DFT results

compound  space group  method  c33 [GPa]  c44 [GPa]  isotropic Poisson ratio (VRH)  longitudinal sound velocity vl (polycrystalline) [km s⁻¹]  aggregate shear-wave velocity VS [km s⁻¹]  Debye temperature from elastic constants [K]
ScGaN2  R-3m  LDA  456.9  107.5  0.270  8.479  4.762  731.1